Calculated properties

GGA-PBEsol run on α-cristobalite SiO2(101) with 4.9 single silanols per nm², band of the bend of OH bonded to Hf and Si (one mode per cell) at the reacting site after the step Hf-O-H* + ZnEt2 → Hf-O-ZnEt* + C2H6 (earlier: HfCl4 binds at O-H and loses Cl as HCl, then H2O replaces the grafted group's Cl with OH, releasing HCl (three times)), 1.6 nm² cell (remark: such values missed their lab check in r2SCAN+rVV10; another conformer than in r2SCAN+rVV10; the product may have lower forms) finished: harmonic frequency = 936 1/cm